Compound, Symmetry, Case, Method, Remark, Result, measured
film of Pt2Ge(10-10) on BeS(100), -, -, r2SCAN+rVV10, this method failed a lab check: work of separation, W_sep 1.43 J/m^2, -
P6422 TaSi2(0001) on I4mm BaSrTi2O6(110) [perovskite (100)], -, -, r2SCAN+rVV10, this method failed a lab check: work of separation, W_sep 1.97 J/m^2, -
SrTiO3(110)/CuInS2(110) interface, -, -, r2SCAN+rVV10 with HSE06 band edges, -, valence band offset of SrTiO3 with respect to CuInS2 -2.25 eV; conduction band offset of SrTiO3 with respect to CuInS2 -0.103 eV, -
"Pd3Sn(111)/BAs(111)B contact, fit 2", -, -, r2SCAN+rVV10 with HSE06 band edges, this method failed a lab check: a barrier's change between two metals on one substrate, n-type Schottky barrier height 1.49 eV; p-type Schottky barrier height 0.268 eV, -
"film of Ru(0001) on NaCl(100), fit 2", -, -, r2SCAN+rVV10, -, minimum distance across the interface d_min 2.86 Å; interfacial dipole energy 1.55 eV, -
silica, Fd-3m, -, r2SCAN, -, D_calc 1.97 g/cm³; signed distance to the hull of all other phases (positive above) 25 meV/atom; cohesive energy per atom 6.45 eV atom⁻¹, "density 2.2 g/cm³ (β-cristobalite, high-temperature form); SiO2 (α-quartz, P3121): cohesive energy 6.41 eV per atom"
film of BeSe(110) on CdTe(110), -, -, r2SCAN+rVV10, -, W_sep 0.196 J/m^2; minimum distance across the interface d_min 2.56 Å; interfacial dipole energy 0.305 eV, -
"SnS2(0001)/InSe(0001) [P-6m2] interface, fit 2", -, -, r2SCAN+rVV10 with HSE06 band edges, -, valence band offset of SnS2 with respect to InSe -1.55 eV; conduction band offset of SnS2 with respect to InSe -0.368 eV, -
ScHfIrZn, F-43m, -, r2SCAN, -, rigidity modulus 62 GPa; Young's modulus (Y) 163 GPa, -
amorphous HfMgO3 on GaN, -, -, r2SCAN, a learned potential made the glass, dielectric layer mass density 6.86 g/cm³; ion-clamped dielectric constant of the insulator 3.62, -
P63mc GaN(11-20) on P42/nmc ZrO2(100), -, -, r2SCAN+rVV10, -, W_sep 1.33 J/m^2; minimum distance across the interface d_min 1.89 Å; interfacial dipole energy 1.38 eV, -
P4/nmm TaMoN(001) on Fm-3m CaO(100), -, -, r2SCAN+rVV10 with HSE06 band edges, this method failed a lab check: a barrier's change between two metals on one substrate, n-type Schottky barrier height 1.51 eV; p-type Schottky barrier height 3.80 eV, -
P63/mmc MoSe2(0001) on P-3m1 Ag2BaS2(0001), -, -, r2SCAN+rVV10 with HSE06 band edges, -, valence band offset of MoSe2 with respect to Ag2BaS2 -0.0899 eV; conduction band offset of MoSe2 with respect to Ag2BaS2 -0.675 eV, -
Rb3LuNb2O8, P-3m1, (01-12) surface, r2SCAN, -, E_surf 0.47 J/m^2, -
Y2Zr2Cu2O, I4/mmm, -, r2SCAN, -, total magnetic moment per atom 0.00 Bohr magnetons per atom, -
BeZn2P2, P42/nmc, "light: sun, lifetime: 1, gap: HSE06, bands: semilocal", AMSET (on r2SCAN's bands), -, electron mobility (μe) of the cell's absorber 42.3 cm²/Vs; μp in the cell 56.0 cm²/Vs, -